Computed values

monoclinic O2Zr (space group P21/c), Mn at the Zr position, charge -1, spin 2, about C1 symmetry, nucleus: Zr with 7 O at 2.06 to 2.31 Å, 3.3 Å from the atom with the most spin by r2SCAN on HSE06 geometries (remark: hardly checked against measurements for such a metal; the isotropic part is numerically unsure by about 3 MHz; the isotropic part lacks core polarization; in a test radical the isotropic part was over 25% off the all-electron value) => ⁹¹Zr isotropic hyperfine coupling constant -1.67 MHz
HfO4Zr (space group Pc), Co at the Hf position, polar orthorhombic phase, Hf and Zr in alternate (001) planes, charge -3, spin 1, about C1 symmetry, nucleus: Zr with 7 O at 1.97 to 2.29 Å, 3.15 Å from the atom with the most spin by r2SCAN on HSE06 geometries (remark: hardly checked against measurements for such a metal; the isotropic part is numerically unsure by about 3 MHz; the isotropic part lacks core polarization; in a test radical the isotropic part was over 25% off the all-electron value) => ⁹¹Zr isotropic hyperfine coupling constant -1.54 MHz